- amorphous HfO2 surface with an OH density of 6.7 nm⁻², reaction [C3H4F3S]* + HfCl4 → Cl* + [C3H4F3S]HfCl3 at a full inhibitor layer of CF3C2H4SH (bound by CF3C2H4SH + OH* → C3H4SF3* + H2O; 3.3 per nm²), cell footprint 1.19 nm²: r²SCAN+rVV10 (remark: not checked against measurements; in the adsorbed product the ligand only bridges to the surface; one patch of a glass that a learned potential made) E(adsorbed products) − E(separated reactants) -1.11 eV
- bare (100) face of TiN, full inhibitor layer of (dimethylamino)dimethyl(octyl)silane (bound by SiMe2(nOct)(NMe2) → SiC12H28N* + ½ H2), 1.78 nm² slab cell, inhibitor loading 1.1 molecules/nm²: r²SCAN+rVV10 (remark: this layer may not form) work function Φ 2.48 eV